Simulation summary

According to PET-OMat-S (machine-learned potential), a neutral Eu interstitial in Sn3Eu (space group P4/mmm, No. 123) (Eu-rich case, periodic cell with 32 atoms) has a formation energy of 0.75 eV. According to optB88-vdW, a neutral interstitial H atom in sodium arsenide (space group P6_3/mmc, No. 194) (Na-rich case, periodic cell with 24 atoms) (remark: doubtful: it includes the strain energy of another functional's geometry) has a formation energy of 0.68 eV.